[rev-vdW-DF2 on r²SCAN+rVV10 geometries] amorphous InGaZnO4, one H2 molecule, at one cell's bottleneck, in a ring of 2 Ga, 1 In, 1 Zn and 4 O atoms, centred 1.75 Å from the nearest atom of the undisturbed glass, closest contact H to O 1.88 Å (remark: not checked against measurements; a learned potential made the glass; for the intact gas, which may also react with the glass; a lower path may be missing): barrier to permeation (highest point of the easiest path through the glass, relative to the free gas) = 1.82 eV, barrier to diffusion (highest point of the easiest path through the glass, relative to the lowest site) = 1.51 eV
[B2GP-PLYP-D3(BJ)//ωB97X-D3(BJ)] gas-phase ion-pair formation e⁻ + Zr(NMe2)(OH)2 → Zr(OH)2⁺ + NMe2⁻ + e⁻ (remark: not checked against measurements): thermochemical threshold energy at 0 K = 9.79 eV
[PBEsol] Pca2₁ HfO2 with 3.12% Sr on cation sites, compensated by vacancies on 1.56% of O sites, (111) layer under equibiaxial strain of -2%, one Hf31SrO63 special quasi-random cell, domain-wall-free switching with interchange of spacer and polar sublayers (remark: the same calculation in r2SCAN+rVV10 missed its lab check; real films switch at far lower fields): intrinsic coercive field from the path's steepest slope (forward) = 14.4 MV/cm, intrinsic coercive field from the path's steepest slope (backward) = 8.3 MV/cm
[r2SCAN] amorphous In-Ga mixed oxide with a molar In-to-Ga ratio of 2:1, Ga atom (neighbours O at 1.82, 1.84, 1.85 and 1.88 Å; nearest metal In at 3.05 Å; 4.75 Å from the defect) at an O vacancy (charge +1; the missing O was bonded to 2 In and 2 Ga; nearest metals Ga at 1.8 Å, In at 2.5 Å, Ga at 2.6 Å, In at 2.8 Å and Ga at 3.4 Å) (remark: not checked against measurements; a learned potential made the glass; it may ionize in a larger cell; this method's Ga and In couplings were 30 to 70% too small in two measured radicals; the isotropic part lacks core polarization; this form is never the stable one in HSE06): isotropic ⁶⁹Ga hyperfine coupling = 117 MHz, principal ⁶⁹Ga hyperfine value (smallest in size) = 114 MHz, principal ⁶⁹Ga hyperfine value (middle in size) = 114 MHz, principal ⁶⁹Ga hyperfine value (largest in size) = 124 MHz
[r2SCAN] Ti2N (dititanium nitride) (P42/mnm), one H atom captured by the N monovacancy, H adjacent to 6 Ti: vibrational energy ħω of H in the fixed host (lowest of three modes) = 86 meV, vibrational energy ħω of H in the fixed host (middle of three modes) = 97 meV, vibrational energy ħω of H in the fixed host (highest of three modes) = 154 meV
[r²SCAN + dilute-defect thermodynamics with r²SCAN vibrations] Al3Nb (niobium trialuminide) (I4/mmm), antisite Nb on the Al sublattice, Wyckoff site of multiplicity 2 (4/mmm) in the D022-ordered structure (remark: not checked against measurements): log10 of the equilibrium concentration per lattice site at 400 °C (stoichiometric crystal) = -13.5, log10 of the equilibrium concentration per lattice site at 400 °C (0.2 at.% excess Al) = -27.9, log10 of the equilibrium concentration per lattice site at 400 °C (0.2 at.% excess Nb) = -2.7
[r²SCAN+rVV10//rev-vdW-DF2] N atom adsorbed on the Ru(10-11) surface (remark: the same calculation in rev-vdW-DF2 missed its lab check): formation energy (against NH3(g) and H2(g)) = -0.32 eV
[r²SCAN + Landauer transport] the bcc Mo(110) / Mo-terminated A15 Mo3Al(001) junction, listed from the bottom up, matched at 14:4 surface cells, strained by up to 2.3%, close-packed rows parallel (remark: this method missed its lab check on sharp joins of pure metals; an idealized interface; may not be converged; a lower structure may exist): specific resistance = 1.98 fΩ m², mean electron reflection probability (incident from the lower Mo) = 73.8 %, mean electron reflection probability (incident from the upper Mo3Al) = 47.2 %, Landauer conductance per area = 0.3061 ×10¹⁵ S/m²